First-principles data

1. perovskite SrZrO3 with 1 Si for Zr in 8 formula units, stress-free, space group R-3, pseudocubic axes a ≤ b ≤ c: PBEsol on r²SCAN+rVV10 geometries (remark: not checked against measurements) ⟨Z*_aa⟩ of Sr 2.53 e, mean Sr BEC along b 2.53 e, average Born effective charge of Sr along the c axis 2.53 e, ⟨Z*_aa⟩ of Zr 5.86 e, mean Zr BEC along b 5.86 e, average Born effective charge of Zr along the c axis 5.86 e